First-principles data

cubic Rb2CaMgBr6 (rubidium calcium magnesium bromide) in Fm-3m was studied in r²SCAN+rVV10, where its nearest neighbours (Mg–Br) equals 2.64 Å, its nearest neighbours (Ca–Br) equals 2.82 Å and its nearest neighbours (Rb–Br) equals 3.86 Å.